Pt<sub>2</sub>S<sub>2</sub>SeTe (P1), Cm order with 54% unlike pairs by LDA -> density of states within about 0.4 eV of the Fermi energy 0.293 states/eV per atom
LiRhSe<sub>2</sub> (P-3m1) by r2SCAN (remark: doubtful) -> CBM effective mass 0.53 mₑ